According to HSE06-D3(BJ)//r²SCAN+rVV10 with a ωB97M-V cluster correction, the reaction SiH2Cl* + H* → SiH2* + HCl(g) (elimination from an adsorbed fragment; the group's Cl leaves with the other site's H) at two neighbouring atoms of a step's edge (Si-SiH2Cl and Si-H) on Si(001)-(2×1):H surface with SB steps of the nonrebonded type, bare only at the reaction site (slab model with a 4.73 nm² lateral cell) (remark: not checked against measurements; a lower path may exist) has an activation barrier of 3.25 eV.

At the r²SCAN+rVV10 level, the reaction NH2* + pyrrole → NC4H4* + NH3 on amorphous Si3N4 with surface densities of 4.3 NH2 and 4.3 NH per nm² (1.16 nm² of surface per supercell) (remark: this method missed its lab check on barriers; its edge-sharing tetrahedra may be unusually reactive; one patch of a glass that a learned potential made; the slab has a lower form) shows an activation barrier from the adsorbed state of 1.63 eV and an E_TS relative to the separated reactants of 0.83 eV.